r²SCAN+rVV10 run on free-standing ZrO₂ slab (parent phase: polar orthorhombic Pca21, orientation: (010), cation layers: 6), P ∥ c, 1 HF(ads) per face, 27 Å² cell (remark: not checked against measurements) finished: surface energy (mean of both faces, relative to the crystal and free HF at 0 K) = 0.65 J m-2, relative energy ΔE taking the bulk m-phase (P21/c) and isolated HF at 0 K as zero = 215.5 meV per cation, total energy of the corresponding bulk phase relative to the bulk m-phase (P21/c) = 34.8 meV per cation, reaction energy per HF taken up by the bare film (negative if exothermic) = -2.418 eV
one-shot HSE06 on r²SCAN+rVV10 orbitals and geometries run on free-standing Hf₀.₅Zr₀.₅O₂ slab (parent phase: tetragonal P42/nmc, orientation: (112), cation layers: 8), clean film at a biaxial strain of -1.5%, Hf planes alternating with Zr planes, indexed to a 3.6 × 3.6 × 5.2 Å bulk cell (remark: not checked against measurements) finished: surface energy (mean of both faces, relative to the equally strained crystal) = 1.57 J m-2, excess energy over the strain-free bulk monoclinic polymorph (P21/c) = 576.4 meV per cation, energy of the corresponding bulk at the same strain with respect to unstrained monoclinic (P21/c) bulk = 139.3 meV per cation
r²SCAN+rVV10 run on a free-standing (110) film of 8 cation layers cut from monoclinic (P21/c) HfO2, with 3 × (O added as a peroxide) on each face per 38 Å² cell (remark: not checked against measurements) finished: surface energy (mean of both faces, relative to the crystal and free O2 at 0 K) = 2.45 J m-2, relative energy ΔE taking the bulk m-phase (P21/c) and isolated O₂ at 0 K as zero = 725.1 meV per cation, adsorption energy per O atom as peroxide, relative to the bare film and O₂ (negative if favorable) = 0.436 eV, vacuum-level difference ΔE_vac between the two sides (absolute value) = 0.01 eV, ionisation energy minus that of the adsorbate-free film (taken from the bulk valence band edge, mean of both sides) = 1.80 eV
r²SCAN on r²SCAN+rVV10 geometries run on (110)-cut slab of B1-MgO (Fm-3m) with 10 cationic layers and vacuum on both sides, 2×2 slab model with a 50 Å² cross section, 1 NH₃ added to each of its two faces (remark: not checked against measurements) finished: surface energy (mean of both faces, relative to the crystal and free NH3 at 0 K) = 1.91 J m-2, energy relative to the bulk rock salt (Fm-3m) phase and free NH3 at 0 K = 295.1 meV per cation, reaction energy per NH₃ taken up by the bare film (negative if exothermic) = -1.891 eV